Q: What does DD-RSH-CAM give for B on the Nb site in zeta-niobium pentoxide (remark: this charge state isn't settled)?
A: The distance from the B atom to its nearest neighbour, O (charge +4) is 1.46 Å and the displacement of the B atom from the lattice site (charge +4) is 1.67 Å.

Task: estimate the r²SCAN result for B on the La site in A-type lanthanum oxide (remark: this charge state isn't settled).
Answer: distance from the B atom to its nearest neighbour, O (charge -1) 1.39 Å, displacement of the B atom from the lattice site (charge -1) 1.31 Å, distance from the B atom to its nearest neighbour, O (charge -4) 1.33 Å and displacement of the B atom from the lattice site (charge -4) 1.67 Å

Task: estimate the r²SCAN result for interstitial B in PbZrO3 (space group Pbam) (remark: this charge state isn't settled).
Answer: distance from the B atom to its nearest neighbour, O (charge -3) 1.46 Å and distance from the B atom to its nearest neighbour, O (charge -5) 1.49 Å